DFT results

SiO2 on (110)-oriented Si, O atom (bonded to 2 Si at 1.61 to 1.65 Å with an angle of 145°; 4.0 Å from the defect's centre; 0.4 Å into the amorphous SiO2 from the interface) at interstitial O (charge 0; 2.0 Å into the Si from the interface) in a stack by HSE06 ΔSCF (remark: atoms' shifts narrowly missed their lab check; one small model of the interface) → O 1s core-level shift with respect to the mean binding energy in the interior of a-SiO2 without the defect -0.91 eV
monoclinic HfO2(001) after fluorination, with 7.6 F atoms/nm² in bridge sites, C atom (in C5HF6O2; bonded to H and 2 C) of reacted hexafluoroacetylacetone (enol) (split into C5HF6O2 (on Hf) and H (on O)), coverage 0.95 × 10¹⁴ cm⁻² by r2SCAN ΔSCF on r2SCAN+rVV10 geometries (remark: its lab check passed, but had no case like this; one of several forms of this termination; the surface is metastable, as it has a lower form; other products may be lower) → C 1s core-level binding energy (CLBE, from the surface's pre-adsorption vacuum level, aligned to one measured peak) 290.69 eV
non-crystalline TiSi2O6, reaction Ti-O + NH3 → Ti-NH2 + H-O of one molecule with one Ti-O bond, reaction at Ti in 4-fold O coordination, cleaving a representative 1.79 Å bond to O that links 1 Si and 1 Ti at an angle of 129° by r2SCAN+rVV10 (remark: this method missed its lab check on reaction energies; a learned potential made the glass; other bonds change too; the search is unsure in glasses with a metal; the attacked bond doesn't fully break) → ΔE_rxn (vs. free molecule + empty glass, negative = favourable) 0.28 eV
amorphous In-Ga oxide (In:Ga = 1:1), O atom (bonded to 2 In and 1 Ga; 2.97 Å from the defect) (the higher in coupling of 2 such) at an O vacancy (charge +2; the missing O was bonded to 1 In and 2 Ga; nearest metals Ga at 1.7 Å, Ga at 1.8 Å, In at 2.1 Å, Ga at 2.9 Å and Ga at 3.2 Å) by HSE06 on r2SCAN geometries (remark: such values missed their lab check; a learned potential made the glass; includes a lasting rearrangement of the glass) → ¹⁷O NMR quadrupolar coupling parameter C_Q 6.13 MHz
Al3Y (P63/mmc), interstitial N next to a vacancy of Y by DFT (r2SCAN) (remark: not checked against measurements; only metastable, as the same atoms are lower as a pair) → E_f − E_f,min for N sites, Al-rich limit bounded by zero native defect formation energy 0.47 eV, E_f − E_f,min for N sites, Y-rich limit bounded by zero native defect formation energy 4.02 eV, relative formation energy of N (most stable site = 0) at chemical potentials midway between the two limits 2.24 eV
the third transition state in the aqueous cleavage of the Si-Si bond of SiH(SiH3)2-SiH3 (a cluster model of silicon) by F⁻, 2 further explicit waters, etchant at 1 mol/L, associative path; at this point: Si-O forms and H transfer by B3LYP-D4/C-PCM → Si–Si(leaving group) distance 4.302 angstrom, imaginary frequency magnitude 808 1/cm, internuclear distance of the nascent Si–O bond 2.178 angstrom, angle of the bond being formed to the leaving-group bond 43 deg
HCOOH* → HCOO* + H* on Ru(10-15) precovered with 5.9 C2H5/nm², lateral cell area: 1.35 nm² by RPBE//rev-vdW-DF2 (remark: the layer rearranges into a lower form than its reference; the layer rearranges into a higher form than its reference, and a lower one may exist; the layer has a lower arrangement that the search missed; the search may have missed a lower arrangement of the layer) → reverse reaction barrier with respect to separately adsorbed products 1.13 eV
Co1 Si2 (Fm-3m, no. 225), suspended 1.94 nm diameter [110]-oriented nanowire, 89 atoms per unit cell, composition Co30Si59 by DFT (r2SCAN) (remark: this method missed its lab check on elements' work functions) → WF 4.73 eV
TiN/o-Hf0.5Zr0.5O2/TiN stack in short circuit ((001)-oriented Pca2_1 film, Ti-terminated (111) electrodes), 8 cation planes thick, ordered alloy, rock-salt TiN strained to fit the film, single domain, polarization counted from cubic fluorite, with Al in place of all the outermost cations and 1/2 O removed for each outermost cation at its top interface, polarized away from the top interface by PBEsol on r2SCAN+rVV10 geometries (remark: not checked against measurements; the film became distorted at an interface) → out-of-plane electric field in the film (negative when opposite to the polarization) -6.2 MV/cm
a-SiO2 with OH:Si = 1:6 (Si36O75H6 cell), reaction Si-O + HBr → Si-Br + H-O of one molecule with one Si-O bond, product state for one 1.63 Å Si–O bond chosen for a low-energy transition state, attacked Si bonded to 4 O, leaving O bonded to 2 Si with a bond angle of 136° by r2SCAN+rVV10 (remark: the glass is a bond-switching model) → Bader charge on Si at the site of attack 3.14 e, Bader charge on the leaving O atom -1.47 e, Bader charge of the molecule-derived Br -0.67 e, Bader effective charge of the H atom that undergoes transfer 0.66 e
Al3 Ni2 (P-3m1, no. 164), Ag diffusing by the vacancy mechanism, substitutional on the Ni site, paired with V_Ni by PBEsol on r2SCAN geometries (remark: not checked against measurements) → solute–vacancy binding energy (positive = attractive) 0.12 eV
Sb2Te3 (R-3m), tetradymite structure, in tension along [2-1-10], other stresses relaxed by HSE06 on r2SCAN+rVV10 geometries (remark: past the first instability in r2SCAN+rVV10; on a coarse k-mesh that may miss the band edges) → band gap at r2SCAN+rVV10's highest stress 0.00 eV
amorphous In-Zn-O with In:Zn = 5:1, O atom (bonded to 2 In and 1 Zn; to 3 In and 1 Zn without the defect; 3.68 Å from the defect) at interstitial H (charge +1; as a hydroxyl; nearest metals Zn at 2.5 Å, Zn at 2.5 Å, In at 2.7 Å, In at 2.7 Å and In at 2.8 Å) by LAK on r2SCAN geometries (remark: such values missed their lab check; a learned potential made the glass) → ¹⁷O NMR quadrupolar coupling parameter C_Q -2.37 MHz
a single Mn adatom on monolayer MoS2 under 1.5% of biaxial tension by rev-vdW-DF2 (remark: the same calculation in r2SCAN+rVV10 missed its lab check on metal adatoms; functionals disagree on its spin) → atomic adsorption energy with respect to the isolated atom (negative means binding) -1.297 eV
Hf1 O4 Si1 (I4_1/amd, no. 141), Ti–F complex (Ti_{Hf}–F_{O}), charge-state-specific ground-state geometry by DD-r2SCAN (remark: not checked against measurements) → (-/0) acceptor level above the valence band 6.53 eV, ∂(ε(0/-1) − E_VBM)/∂P 42 meV/GPa, pressure coefficient of the (0/-1) transition level relative to the conduction band, as depth below the CBM -17 meV/GPa
•N≡Ga3 dangling bond with an added H, near the interface of Si3N4 on GaN(1-100), 0.8 Å from interface 1 on the GaN side by HISS (remark: one site in one model; shallow levels aren't counted; a lower structure may be missing) → q (E_VBM ≤ EF ≤ E_CBM, GaN) 0.00 e